DFT results

When a substitutional nitrogen impurity (N_O) in amorphous In-Ga-Zn-O of composition In:Ga:Zn = 2:1:1 (relative to half a molecule each of N2 and O2, electron chemical potential at the CBM, O site with original nearest neighbours Zn at 1.91, 1.95 Å and In at 2.18, 2.28 Å) is calculated with DD-PBE0 (remark: a learned potential made the glass; not checked against measurements, and a related check on crystals missed; one site in one model), the formation energy (charge +1) is 6.11 eV and the formation energy (charge -1) is 3.72 eV. We ran r²SCAN on O vacancy in the vicinity of the a-InGaZn4O7/a-Al2O3 interface (site with 1 Ga, 1 In and 1 Zn neighbors in amorphous InGaZn4O7, 3.8 Å away from interface 2) (remark: one site in one model; shallow levels aren't counted; the defect moves or rebonds away from this site; a nearby site is lower; a lower state of another sort isn't counted; a lower structure may be missing) and found that its stable charge with the Fermi level at the VBM of amorphous InGaZn4O7 is 2 e and its stable charge with the Fermi level at the CBM of amorphous InGaZn4O7 is 0.00 e. We ran HISS on In on As's site near the interface of Al2O3 on In-terminated InAs(001) (5.1 Å into the InAs from interface 1, the upper cation-terminated (001) face of InAs against Al2O3, at a site bonded to 4 In, Fermi level at the VBM of InAs, against tetragonal In and grey As) (remark: one site in one model; a hybrid's energy for a metal is a doubtful reference; not checked against measurements) and found that its formation energy (charge -1) is 3.16 eV and its formation energy (charge -2) is 4.20 eV. We ran PBEsol ΔSCF on r²SCAN+rVV10 geometries on a Ga atom (bonded to 3 I) of gaseous gallium triiodide (GaI3) (free gas-phase molecule) (remark: its lab check passed, but lacked some of these elements) and found that its core-level Ga 2p3/2 binding-energy shift (relative to Ga bonded to 3 C in gaseous GaMe3) is 1.89 eV. When tetrakis(dimethylamido)hafnium adsorbed on a full inhibitor layer of dichlorodimethylsilane (bound by SiMe2Cl2 + H* → SiC2H6Cl* + HCl; 2.8 per nm²) on amorphous SiO2 with 4.1 OH/nm² (simulation cell cross-section 1.45 nm²) is calculated with transition-state theory on r²SCAN+rVV10 (remark: not checked against measurements; one patch of a glass that a learned potential made; the slab has a lower form; with estimated vibrations), the log10 of the rate constant of molecular desorption in s⁻¹ (150 °C) is 12.4. We ran HSE06 on r²SCAN geometries on an extra copper atom in amorphous SiOₓ where x = 1.75 (q = +2, E_F = E_g/2 above the VBM, average of the lowest-energy sites of all cells) (remark: not checked against measurements; the glass is a bond-switching model; charge or spin leaves the guest in some cells; an electronic state is unsure) and found that its solution energy (against a free Cu atom) is 2.59 eV. When the gas-phase dissociation SiHF2I → SiF2I + H is calculated with r²SCAN-D4//ωB97X-D3(BJ) (remark: not checked against measurements), the bond dissociation energy at 0 K is 3.75 eV. We ran HISS on N vacancy close to the Al0.25Ga0.75N(0001)/Al2O3 interface (1.5 Å into the Al0.25Ga0.75N from interface 1, the Ga face, (0001), of Al0.25Ga0.75N against Al2O3, at a site bonded to 1 Al + 3 Ga, Fermi level at the VBM of Al0.25Ga0.75N, against N2 molecules) (remark: one site in one model; the defect moves or rebonds away from this site; not converged with the cell's size; not checked against measurements) and found that its formation energy (charge +3) is -4.02 eV and its formation energy (charge +2) is -1.90 eV. When amorphous indium zinc oxide (In:Zn = 1:5 in atomic ratio) with interstitial fluorine (fluoride site in the -1 state, F bound to 3 Zn (1.95, 2.04, 2.10 Å), E_F at the CB edge, vs. ½F2) is calculated with DD-PBE0 (remark: a learned potential made the glass; not checked against measurements; one site in one model), the formation energy (charge -1) is -2.92 eV. When a substitutional nitrogen impurity (N_O) in amorphous In-Ga-Zn-O of composition In:Ga:Zn = 1:2:1 (site: O, original neighbors: Ga 1.84 Å, Ga 1.93 Å, In 2.10 Å, Zn 2.30 Å) is calculated with HSE06 (remark: a learned potential made the glass; not checked against measurements, and a related check on crystals missed; a single hole may be bound too weakly; one site in one model), the transition level below conduction band (+1/0) is 0.47 eV, the transition level below conduction band (0/-1) is 1.65 eV, the transition level above valence band (+1/0) is 2.20 eV and the transition level above valence band (0/-1) is 1.03 eV. When a shorted capacitor of wurtzite Al0.67Sc0.33N (0001) between Ir(111) electrodes (8 cation planes thick, ordered alloy with zigzag chains of the rarer cation, fcc Ir strained to fit the film, abrupt single-domain model) is calculated with PBEsol with a finer k-mesh on r²SCAN+rVV10 geometries (remark: the same calculation in r2SCAN+rVV10 missed its lab check; includes any change in the interface's bonding), the change in the electron barrier on polarization switching (pointing away from the electrode minus toward it) is -0.43 eV. We ran r²SCAN+rVV10 on the reaction EtSH → SEt* + H* (by S-H scission; EtSH = ethanethiol) on amorphous Al2O3 with 7.2 OH/nm² (simulation cell cross-section 1.11 nm²) (remark: not checked against measurements; one patch of a glass that a learned potential made; the slab has a lower form) and found that its reaction energy (from the separated reactants to the adsorbed products) is -0.27 eV. We ran r²SCAN on Sc2Os5B4 [Pbam] (r2SCAN structure, axes c < a < b) and found that its ballistic conductance per area (across the (111) plane) is 0.139 ×10¹⁵ S/m². When the band of the symmetric C-H stretch of CH3 bonded to C (3 modes per cell) at the reacting site after the step Hf(NEtMe)4 → Hf(NEtMe)3* + NEtMe* on bare (0001)-oriented β-Si3N4 surface (supercell cross-section 1.5 nm²) is calculated with r²SCAN+rVV10 (remark: the product may have lower forms), the mean length of the stretching bonds is 1.094 Å and the Cartesian force constant between the bond's two atoms (along the bond) is 29.6 eV/Å². We ran HSE06 + transition-state theory with r²SCAN prefactors on H_i in low-density a-InGaZnO4 (ρ = 4.75 g/cm³) (simulation cell of 168 atoms, sample ID 1) (remark: a learned potential made the glass; the activation energy is too high, to judge by measurements) and found that its activation energy of the defect's diffusivity (charge +1, 100 to 400 °C) is 1.05 eV and its log10 of the diffusivity's Arrhenius prefactor in cm²/s (charge +1, 100 to 400 °C) is -2.0. When the Ca + Xe system (two neutral atoms in free space) (unrestricted formalism, lowest electronic state obtained) is calculated with scalar-relativistic Hartree-Fock (remark: unlike r2SCAN's), the net number of unpaired spins (1.3 Å apart) is 2. We ran rev-vdW-DF2 on the reaction NBN* → BN* + N* on Ru(0001) (remark: this method missed its lab check) and found that its activation barrier from the adsorbed reactant is 1.22 eV. We ran ωB97M-V/SMD//B3LYP-D4 with no outer waters on [Hf(C5H7O2)(OH)(H2O)4]²⁺(aq) (pentagonal bipyramidal, singlet, ligand bound by 2 carbonyl O; ligand, in any protonation state: acetylacetonate) and found that its intrinsic atomic orbital charge on Hf is 1.76 e, its intrinsic atomic orbital charge on the acetylacetonate ligand is -0.28 e, its mean intrinsic atomic orbital charge per water ligand is 0.22 e, its intrinsic atomic orbital charge on the hydroxide ligand is -0.34 e and its intrinsic atomic orbital charge on the most positive H is 0.451 e. When the reaction [C4H8O]H* + HfCl4 → [C4H8O]HfCl3* + HCl at a full inhibitor layer of butanal (bound by butanal + H* → C4H9O*; 3.0 per nm²), less one molecule per cell, on hydroxylated ZrO2(-111) in the monoclinic phase, with 4.5 bridging OH/nm² (1.33 nm² supercell, gas pressure 10 Pa) is calculated with transition-state theory on optB88-vdW//r²SCAN+rVV10 (remark: not checked against measurements; an unconfirmed saddle; with estimated vibrations), the log10 of the rate constant of the reaction from the adsorbed state in s⁻¹ (250 °C) is -8.1. We ran ωB97M-V without VV10//ωB97X-D3(BJ) on gaseous NMe (name: methylnitrogen) and found that its dipole moment is 2.18 D. When a Zn atom (neighbours O at 1.92, 1.94, 1.98 and 2.08 Å; nearest metal Ga at 2.90 Å; 6.51 Å from the defect) at an O vacancy holding one H (charge 0; as H on metal; the missing O was bonded to 2 Ga and 1 Zn; nearest metals Zn at 1.6 Å, Ga at 1.9 Å, Ga at 2.2 Å, Zn at 3.3 Å and Zn at 3.6 Å) in amorphous ternary oxide containing gallium and zinc in a mole ratio of 2 to 1 is calculated with HSE06 on r²SCAN geometries (remark: not checked against measurements; a learned potential made the glass; the isotropic part lacks core polarization; this form is never the stable one in HSE06), the isotropic ⁶⁷Zn hyperfine coupling is 8.7 MHz, the principal ⁶⁷Zn hyperfine value (smallest in size) is 8.0 MHz, the principal ⁶⁷Zn hyperfine value (middle in size) is 8.2 MHz and the principal ⁶⁷Zn hyperfine value (largest in size) is 9.9 MHz. When the reaction Cu(acac)2* → Cu(CH3C(O)CHC(CH2)O)(acac)* + H* on Al-terminated θ-CuAl2(001) precovered with 2.7 C2H5 per nm² (1.83 nm² cell, acac: acetylacetonate) is calculated with rev-vdW-DF2 (remark: this method missed its lab check on clean surfaces' barriers; the surface itself rearranges; a bond is so stretched that an adsorbate may be little more than its pieces; it may split as it lands), the activation barrier from the adsorbed reactant is 0.85 eV. We ran rev-vdW-DF2 on the band of the C-C stretch of CH bonded to C and Si (one mode per cell) at the reacting site after the step C2H2(g) → C2H2* (at the two atoms of one dimer (bare Si and bare Si)) on otherwise H-terminated Si(001)-2×1 (supercell cross-section 2.4 nm²) (remark: the product may have lower forms) and found that its mean length of the stretching bonds is 1.358 Å. We ran ωB97X-D3(BJ) on gaseous TaF3⁺ (doublet, cation of: tantalum trifluoride) and found that its Hirshfeld charge on the Ta atom is 1.33 e, its Hirshfeld charge on each F atom is -0.11 e, its Hirshfeld spin population on the Ta atom is 0.98 and its Hirshfeld spin population on each F atom is 0.01. When Ge migration by the vacancy mechanism in MnP-type NiSi [Pnma] (path: the lowest for long-range travel along one line, on Si's site, paired with a vacancy of Si) is calculated with RPBE (remark: a rival form or path lies close; not checked against measurements), the lowest principal value of the saddle's elastic dipole less the ground state's orientation average (positive if it expands the crystal) is 1.9 eV, the middle principal value of the saddle's elastic dipole less the ground state's orientation average (positive if it expands the crystal) is 5.0 eV and the highest principal value of the saddle's elastic dipole less the ground state's orientation average (positive if it expands the crystal) is 8.4 eV. When an ordered monolayer of the sulfonic acid C6H6O3S (R-SO3H → RSO3* + ½ H2, R = phenyl) on Cu(111) (clean surface) (coverage 3.64 molecules nm⁻², 1 per surface cell) is calculated with optB88-vdW on rev-vdW-DF2 geometries (remark: not checked against measurements), the reaction energy per molecule (from the uncoated surface and the gas, negative if favourable) is -1.39 eV. We ran PBE0-D3(BJ)//ωB97X-D3(BJ) on the gas-phase reaction Al(CH3)3 + Si(OH)(OSiH3)3 → Al(CH3)2(OH) + Si(CH3)(OSiH3)3 (second reactant: a molecular model of a lone silanol; surface modeled: silica) (remark: not checked against measurements) and found that its reaction enthalpy at 298 K is -41.4 kJ/mol. We ran PW6B95-D3(BJ)//ωB97X-D3(BJ) on the gas-phase reaction HfCl4 + HCOOH → Hf(HCOO)Cl3 + HCl (remark: the same calculation in ωB97M-V missed its lab check on activation energies) and found that its activation enthalpy at 298 K (from separated reactants, singlet path) is 7.7 kJ/mol. We ran transition-state theory with Eckart tunneling on r²SCAN-D4//ωB97X-D3(BJ) on the gas-phase reaction HF + cyclo[CH2SiH2CH2SiH2] → CH3SiH2CH2SiH2F (second reactant: a molecular model of a carbosilane ring of two Si; surface modeled: a low-k organosilicate) (remark: not checked against measurements) and found that its log10 of the rate constant in cm³ molecule⁻¹ s⁻¹ (100 °C, high-pressure limit) is -24.2, its log10 of the rate constant in cm³ molecule⁻¹ s⁻¹ (200 °C, high-pressure limit) is -21.8, its log10 of the rate constant in cm³ molecule⁻¹ s⁻¹ (300 °C, high-pressure limit) is -20.2 and its log10 of the rate constant in cm³ molecule⁻¹ s⁻¹ (400 °C, high-pressure limit) is -19.0. When an O atom (bonded to 1 In, 1 Ga and 1 Zn; 2.51 Å from the defect) at interstitial H (charge -1; as H on metal; nearest metals In at 1.8 Å, Ga at 1.9 Å, In at 2.8 Å, In at 3.0 Å and In at 3.2 Å) in a-InGaZnO (In:Ga:Zn = 3:1:1) is calculated with r²SCAN (remark: not checked against measurements; a learned potential made the glass; usually not the lowest form at this charge; without the cell's charged background, about 0.2 eV higher per unit of positive charge; with the core hole its sign may differ), the initial-state O 1s binding-energy shift (relative to its element's mean in the defect-free film) is -0.53 eV and the initial-state O 1s binding-energy shift (relative to the same atom without the defect) is -0.13 eV. When a regular Si-Si bond with added H near the interface of SiO2 on Si(001) (0.2 Å from interface 2 on the amorphous SiO2 side) is calculated with TASK (remark: one site in one model; shallow levels aren't counted; the passivant doesn't stay bonded at the defect; the defect moves or rebonds away from this site), the stable charge with the Fermi level at the VBM of Si is 1 e and the stable charge with the Fermi level at the CBM of Si is -1 e. When SiF* → F* + Si* on Mo(110) is calculated with harmonic transition-state theory on r²SCAN+rVV10//rev-vdW-DF2 (remark: the same calculation in rev-vdW-DF2 missed its lab check on barriers), the log10 of the forward rate constant in s⁻¹ (200 °C) is 0.1, the log10 of the forward rate constant in s⁻¹ (300 °C) is 2.3, the log10 of the forward rate constant in s⁻¹ (400 °C) is 3.8 and the log10 of the backward rate constant in s⁻¹ (300 °C, per site at unit coverages) is 3.8.